DFT results

r2SCAN meta-GGA predicts that the (111) surface of NaLaTc2O6 (sodium lanthanum technetium oxide) in Pmc21 has a surface energy of 1.4 J/m2.
r2SCAN meta-GGA gives the (201) surface of Ti2Mo2C3 (titanium molybdenum carbide) in C2/m a surface energy of 2.5 J/m2.
r2SCAN meta-GGA gives the (10-11) surface of YScVFe3 in P63mc a surface energy of 1.8 J/m2.
r2SCAN meta-GGA predicts that the BaSrAlRuO6 (211) surface in F-43m has a surface energy of 1.4 J/m2.
r2SCAN meta-GGA predicts that the (10-10) surface of Zr3O (zirconium oxide) in P6322 has a surface energy of 1.9 J/m2.
r2SCAN meta-GGA gives the (101) surface of Cs2SbICl5 in P4/mmm a surface energy of 0.1 J/m2.
r2SCAN meta-GGA gives the (111) surface of Mo2Si (molybdenum silicide) in I4/mcm a surface energy of 2.6 J/m2.
r2SCAN+rVV10 gives the (110) surface of LiMo4Co5Ge5 (lithium molybdenum cobalt germanide) in I-4 (spin-unpolarized) a surface energy of 2.6 J/m2.
r2SCAN meta-GGA predicts that the (110) surface of LaYO3 (lanthanum yttrium oxide) in Ibca has a surface energy of 1.1 J/m2.
r2SCAN+U predicts that the (10-10) surface of Fe3Sc2GaO9 (iron scandium gallium oxide) in P-3c1 has a surface energy of 1.2 J/m2.
r2SCAN meta-GGA gives the (111) surface of Co7Rh in Fm-3m a surface energy of 2.2 J/m2.
r2SCAN meta-GGA predicts that the (110) surface of BaPd4Sn12 in Im-3 has a surface energy of 0.8 J/m2.
r2SCAN meta-GGA predicts that the Si3N4 (110) surface in I-42m (remark: may be polar) has a surface energy of 3.3 J/m2. When Si3N4 (phase not stated) is measured, the mean surface energy is 1.8 J/m² (clean powder surface).
r2SCAN+rVV10 predicts that the (11-20) surface of In2SnTe (indium tin telluride) in R3m has a surface energy of 0.4 J/m2.
r2SCAN+U predicts that the (112) surface of Ni2CrO5 (nickel chromium oxide) in I41/amd has a surface energy of 0.9 J/m2.
r2SCAN meta-GGA predicts that the (110) surface of Zr4V3CrAs4 in Pm has a surface energy of 1.8 J/m2.
r2SCAN+rVV10 gives the PdS2O7 (21-30) surface in P63/m a surface energy of 0.1 J/m2.
r2SCAN+rVV10 gives the (201) surface of CdTe (cadmium telluride) in P42/mnm (remark: perhaps lowered by a distortion) a surface energy of 0.3 J/m2.
r2SCAN+rVV10 gives the (112) surface of GaGe2As in I-42d a surface energy of 0.8 J/m2.
r2SCAN meta-GGA predicts that the (10-12) surface of RbK2Na6Sb3 in P-3m1 has a surface energy of 0.4 J/m2.
DFT-LDA predicts that the intermetallic Y12Fe5Pb (100) surface in Immm has a surface energy of 1.1 J/m2.
r2SCAN meta-GGA predicts that the (110) surface of ZrRuSe (zirconium ruthenium selenide) in F-43m has a surface energy of 1.3 J/m2.
r2SCAN meta-GGA gives the intermetallic TiMnFeAl (111) surface in F-43m a surface energy of 2.1 J/m2.
r2SCAN meta-GGA predicts that the MgB12H9 (001) surface in C2 (remark: may be polar) has a surface energy of 0.6 J/m2.
r2SCAN meta-GGA predicts that the (111) surface of SrMn3O4 (strontium manganese oxide) in P-43m (remark: may be polar) has a surface energy of 0.8 J/m2.
r2SCAN meta-GGA predicts that the Ge3N4 (100) surface in P-43m has a surface energy of 1.5 J/m2.
r2SCAN+rVV10 predicts that the (311) surface of MgAl2Se4 in Fd-3m has a surface energy of 0.7 J/m2.
DFT (PBEsol) gives the (01-12) surface of La2Ru3Ge in R-3m a surface energy of 1.4 J/m2.
r2SCAN meta-GGA predicts that the (321) surface of Nb6NiAl in Pm-3 has a surface energy of 2.3 J/m2.
r2SCAN meta-GGA gives the (20-1) surface of FeV2S4 (iron vanadium sulfide) in C2/m a surface energy of 0.4 J/m2.
r2SCAN meta-GGA predicts that the orthorhombic YNiO3 (100) surface has a surface energy of 1.5 J/m2.
r2SCAN meta-GGA gives the (100) surface of InTi2Se4 (indium titanium selenide) in Fd-3m a surface energy of 0.5 J/m2.